Q: What does PBE0-D3(BJ)/SMD//B3LYP-D4 give for the aqueous Ge–Si oxidation reaction between H$_2$O$_2$ and the Ge(OH)$_3$–SiH$_3$ molecular cluster model of SiGe (3 further explicit waters, etchant at 1 mol/L, multistep oxidation) (remark: this method missed its lab check; the change with temperature is unreliable; ωB97M-V's barriers for Ge and SiGe are far above those from measured etch rates)?
A: The lg(k/s⁻¹) per bond from Eyring theory at 80 °C and c(etchant) = 1 mol/L is 0.2.

Q: What does PBE0-D3(BJ)/SMD//B3LYP-D4 give for the aqueous cleavage of the Ta-N bond of TaO(OH)2-NHTaO(OH)2 (a cluster model of the oxidised surface of a nitride of Ta) by OH⁻ (3 further explicit waters, etchant at 1 mol/L, hydrolysis) (remark: this method missed its lab check; the change with temperature is unreliable; the metal has fewer neighbors than in many solids, so may react far more easily than its film; the metal may hold too few waters; ωB97M-V's barriers on metals are below measured ones; forms with a further bridge, which can be much lower, were left out)?
A: The lg(k/s⁻¹) per bond from Eyring theory at 80 °C and c(etchant) = 1 mol/L is 8.3.

Q: What does ωB97M-V/C-PCM//B3LYP-D4 give for the reaction in which the OH⁻ anion, accompanied by the N(CH$_3$)$_4$⁺ cation, splits the Si–C bond of SiF$_3$–CH$_3$ (a cluster model of a low-permittivity organosilicate) in water (3 further explicit waters, etchant at 1 mol/L, its parts already together, associative path) (remark: this method missed its lab check; the change with temperature is unreliable)?
A: The log10 of the pseudo-first-order Eyring rate constant per bond in s⁻¹ at 80 °C and 1 mol/L preassociated etchant is -9.3.

Task: estimate the LC-ωPBE-D3(BJ)/SMD//B3LYP-D4 result for HF$_2$⁻ attack on GeH(SiH$_3$)(OH)–H (molecular model of SiGe) in water with rupture of the Ge–H bond (3 further explicit waters, etchant at 1 mol/L, associative path) (remark: this method missed its lab check; the change with temperature is unreliable; ωB97M-V's barriers for Ge and SiGe are far above those from measured etch rates).
Answer: lg(k/s⁻¹) per bond from Eyring theory at 80 °C and c(etchant) = 1 mol/L -7.0

Q: What does PBE0-D3(BJ)/SMD//B3LYP-D4 give for the aqueous oxidation of the Si-H bond of SiH2F-H by peracetic acid (3 further explicit waters, etchant at 1 mol/L, multistep oxidation) (remark: this method missed its lab check; the change with temperature is unreliable)?
A: The lg(k/s⁻¹) per bond from Eyring theory at 80 °C and c(etchant) = 1 mol/L is 1.0.

Q: What does ωB97M-V/C-PCM//B3LYP-D4 give for the splitting of the Si–O linkage of Si(OSiH$_3$)$_2$(NH$_2$)-OSiH$_3$ (a molecular model of silicon oxynitride) by HF acting with the H$_3$O⁺ cation in aqueous media (3 further explicit waters, etchant at 1 mol/L, its parts already together, associative path) (remark: this method missed its lab check; the change with temperature is unreliable; probably overstates the barrier, as another protonated group would leave first)?
A: The log10 of the pseudo-first-order Eyring rate constant per bond in s⁻¹ at 80 °C and 1 mol/L preassociated etchant is 7.7.

Q: What does LC-ωPBE-D3(BJ)/SMD//B3LYP-D4 give for the hydrolysis in aqueous acid (H$_3$O⁺) of the silicon–oxygen bond of SiF$_3$-OPO(OH)$_2$ (a cluster representing phosphorus-doped silica glass) (3 further explicit waters, etchant at 1 mol/L, associative path) (remark: this method missed its lab check; the change with temperature is unreliable; probably too high, as the hydronium must stay beside the bond)?
A: The lg(k/s⁻¹) per bond from Eyring theory at 80 °C and c(etchant) = 1 mol/L is 6.7 and the lg(k/s⁻¹) per bond from Eyring theory at 160 °C and c(etchant) = 1 mol/L is 5.8.

Q: What does ωB97M-V/C-PCM//B3LYP-D4 give for the aqueous cleavage of the Si-O bond of Si(OH)3-OGe(OH)3 (a cluster model of SiGe's oxide) by water (3 further explicit waters, in pure water, associative path) (remark: this method missed its lab check; the change with temperature is unreliable)?
A: The log10(k$_{Eyring}$/s⁻¹) per bond at 80 °C in pure water is -1.7 and the log10(k$_{Eyring}$/s⁻¹) per bond at 160 °C in pure water is -1.1.

Task: estimate the LC-ωPBE-D3(BJ)/SMD//B3LYP-D4 result for the aqueous cleavage of the Ta-O bond of TaO(OH)2-OTaO(OH)2 (a cluster model of Ta2O5) by water (helped by NH3) (3 further explicit waters, etchant at 1 mol/L, hydrolysis) (remark: this method missed its lab check; the change with temperature is unreliable; rough, as its top isn't a saddle; the metal has fewer neighbors than in many solids, so may react far more easily than its film; the metal may hold too few waters; ωB97M-V's barriers on metals are below measured ones; forms with a further bridge, which can be much lower, were left out).
Answer: lg(k/s⁻¹) per bond from Eyring theory at 80 °C and c(etchant) = 1 mol/L 3.4

Q: What does PBE0-D3(BJ)/SMD//B3LYP-D4 give for the aqueous cleavage of the Si-N bond of Si(OH)3-N(CH3)2 (a cluster model of SiCN) by HF with H3O⁺ (3 further explicit waters, etchant at 1 mol/L, its parts already together, associative path) (remark: this method missed its lab check; the change with temperature is unreliable; ωB97M-V's Si-N barriers are far below those from measured etch rates)?
A: The log10 of the pseudo-first-order Eyring rate constant per bond in s⁻¹ at 80 °C and 1 mol/L preassociated etchant is 8.1.

Q: What does ωB97M-V/C-PCM//B3LYP-D4 give for the aqueous Ga–N oxidation reaction between H$_2$O$_2$ and the Ga(OH)$_2$(H$_2$O)–NH$_2$ molecular cluster model of GaN (3 further explicit waters, etchant at 1 mol/L, multistep oxidation) (remark: this method missed its lab check; the change with temperature is unreliable; probably too high, as this functional overestimates saddles with a long O-O bond; the metal has fewer neighbors than in many solids, so may react far more easily than its film; the metal may hold too few waters; ωB97M-V's barriers on metals are below measured ones)?
A: The lg(k/s⁻¹) per bond from Eyring theory at 80 °C and c(etchant) = 1 mol/L is -11.7.

Task: estimate the r2SCAN-D4/SMD//B3LYP-D4 result for the aqueous cleavage of the Si-Si bond of Si(SiH3)(CH3)(OH)-SiH3 (a cluster model of silicon with carbon) by F⁻ (3 further explicit waters, etchant at 1 mol/L, associative path) (remark: this method missed its lab check; the change with temperature is unreliable).
Answer: lg(k/s⁻¹) per bond from Eyring theory at 80 °C and c(etchant) = 1 mol/L 1.7

Q: What does r2SCAN-D4/SMD//B3LYP-D4 give for the aqueous oxidation of the Si-Si bond of Si(OSiH3)3-SiH3 (a cluster model of silicon under its native oxide) by H2O2 (3 further explicit waters, etchant at 1 mol/L, one-step oxidation) (remark: this method missed its lab check; the change with temperature is unreliable)?
A: The lg(k/s⁻¹) per bond from Eyring theory at 80 °C and c(etchant) = 1 mol/L is 2.4.

Q: What does PBE0-D3(BJ)/SMD//B3LYP-D4 give for In–P bond cleavage in InCl$_2$(H$_2$O)-PH$_2$ (a cluster model of InP) by HBr in aqueous solution (3 further explicit waters, etchant at 1 mol/L, its parts already together, a path on which the metal first binds the new group) (remark: this method missed its lab check; the change with temperature is unreliable; the metal has fewer neighbors than in many solids, so may react far more easily than its film; the metal may hold too few waters; ωB97M-V's barriers on metals are below measured ones)?
A: The log10 of the pseudo-first-order Eyring rate constant per bond in s⁻¹ at 80 °C and 1 mol/L preassociated etchant is 6.7.

Q: What does ωB97M-V/C-PCM//B3LYP-D4 give for the aqueous cleavage of the Si-Si bond of Si(OSiH3)3-SiH3 (a cluster model of silicon under its native oxide) by OH⁻ (3 further explicit waters, etchant at 1 mol/L, associative path) (remark: this method missed its lab check; the change with temperature is unreliable)?
A: The lg(k/s⁻¹) per bond from Eyring theory at 80 °C and c(etchant) = 1 mol/L is 4.2.

Q: What does LC-ωPBE-D3(BJ)/SMD//B3LYP-D4 give for H$_3$O⁺-assisted hydrolysis of TaO(OH)$_2$–OTaO(OH)$_2$ (a cluster mimicking Ta$_2$O$_5$) at the Ta–O bond in water (no further explicit waters, etchant at 1 mol/L, hydrolysis) (remark: this method missed its lab check; the change with temperature is unreliable; the metal has fewer neighbors than in many solids, so may react far more easily than its film; the metal may hold too few waters; with so few waters the separated reactants lie too high, so the etchant seems too reactive; ωB97M-V's barriers on metals are below measured ones; forms with a further bridge, which can be much lower, were left out)?
A: The lg(k/s⁻¹) per bond from Eyring theory at 80 °C and c(etchant) = 1 mol/L is 3.8 and the lg(k/s⁻¹) per bond from Eyring theory at 160 °C and c(etchant) = 1 mol/L is 5.4.

Q: What does r2SCAN-D4/SMD//B3LYP-D4 give for the reaction Si(OSiH$_3$)(OH)$_2$-OSiH$_3$ + CH3COOH (aq, Si-O cleavage, SiO$_2$ cluster model) (3 further explicit waters, etchant at 1 mol/L, associative path) (remark: this method missed its lab check; the change with temperature is unreliable)?
A: The lg(k/s⁻¹) per bond from Eyring theory at 80 °C and c(etchant) = 1 mol/L is -0.2.

Task: estimate the LC-ωPBE-D3(BJ)/SMD//B3LYP-D4 result for NH$_3$-facilitated water attack on cluster-modeled SiGe (SiH$_2$(GeH$_3$)-GeH$_3$) with Si-Ge bond rupture in an aqueous medium (3 further explicit waters, etchant at 1 mol/L, direct path with no adduct) (remark: this method missed its lab check; the change with temperature is unreliable; ωB97M-V's barriers for Ge and SiGe are far above those from measured etch rates).
Answer: lg(k/s⁻¹) per bond from Eyring theory at 80 °C and c(etchant) = 1 mol/L -0.4

Q: What does LC-ωPBE-D3(BJ)/SMD//B3LYP-D4 give for the aqueous cleavage of the Al-Sb bond of Al(OH)2(H2O)-SbH2 (a cluster model of AlSb) by acid hydrolysis with H3O⁺ (3 further explicit waters, etchant at 1 mol/L, hydrolysis) (remark: this method missed its lab check; the change with temperature is unreliable; the metal has fewer neighbors than in many solids, so may react far more easily than its film; the metal may hold too few waters; ωB97M-V's barriers on metals are below measured ones)?
A: The lg(k/s⁻¹) per bond from Eyring theory at 80 °C and c(etchant) = 1 mol/L is 5.8 and the lg(k/s⁻¹) per bond from Eyring theory at 160 °C and c(etchant) = 1 mol/L is 5.0.

Q: What does LC-ωPBE-D3(BJ)/SMD//B3LYP-D4 give for Si-Si scission by HCl(aq) (Si model cluster: SiH$_2$(SiH$_3$)-SiH$_3$) (3 further explicit waters, etchant at 1 mol/L, its parts already together, direct path with no adduct) (remark: this method missed its lab check; the change with temperature is unreliable)?
A: The log10 of the pseudo-first-order Eyring rate constant per bond in s⁻¹ at 80 °C and 1 mol/L preassociated etchant is -8.1.

Task: estimate the r2SCAN-D4/SMD//B3LYP-D4 result for H$_3$O⁺-assisted hydrolysis of GeH$_2$(OH)–TeGeH$_3$ (a cluster mimicking GeTe) at the Ge–Te bond in water (3 further explicit waters, etchant at 1 mol/L, direct path with no adduct) (remark: this method missed its lab check; the change with temperature is unreliable; probably too high, as the hydronium must stay beside the bond).
Answer: lg(k/s⁻¹) per bond from Eyring theory at 80 °C and c(etchant) = 1 mol/L -3.1 and lg(k/s⁻¹) per bond from Eyring theory at 160 °C and c(etchant) = 1 mol/L -1.8

Q: What does ωB97M-V/C-PCM//B3LYP-D4 give for the oxidation of the Si-Si bond in the silicon cluster model Si(SiH$_3$)(OH)$_2$-SiH$_3$ by aqueous H$_2$O$_2$/NH$_3$ (3 further explicit waters, etchant at 1 mol/L, its parts already together, multistep oxidation) (remark: this method missed its lab check; the change with temperature is unreliable)?
A: The log10 of the pseudo-first-order Eyring rate constant per bond in s⁻¹ at 80 °C and 1 mol/L preassociated etchant is 3.1.

Task: estimate the r2SCAN-D4/SMD//B3LYP-D4 result for the attack of HF$_2$⁻ on Si(OH)$_3$-OZr(OH)$_3$ (a cluster representing zirconium silicate) that breaks the Si–O bond in water (3 further explicit waters, etchant at 1 mol/L, associative path) (remark: this method missed its lab check; the change with temperature is unreliable; the metal has fewer neighbors than in many solids, so may react far more easily than its film; the metal may hold too few waters; forms with a further bridge, which can be much lower, were left out).
Answer: lg(k/s⁻¹) per bond from Eyring theory at 80 °C and c(etchant) = 1 mol/L 5.8

Task: estimate the PBE0-D3(BJ)/SMD//B3LYP-D4 result for Hf–N bond scission by H$_3$PO$_4$(aq) in the Hf(OH)$_3$-NHHf(OH)$_3$ cluster model of an oxidized Hf nitride surface (3 further explicit waters, etchant at 1 mol/L, a path on which the metal first binds the new group) (remark: this method missed its lab check; the change with temperature is unreliable; rough, as its top isn't a saddle; the metal has fewer neighbors than in many solids, so may react far more easily than its film; the metal may hold too few waters; ωB97M-V's barriers on metals are below measured ones; forms with a further bridge, which can be much lower, were left out).
Answer: lg(k/s⁻¹) per bond from Eyring theory at 80 °C and c(etchant) = 1 mol/L 3.1 and lg(k/s⁻¹) per bond from Eyring theory at 160 °C and c(etchant) = 1 mol/L 5.0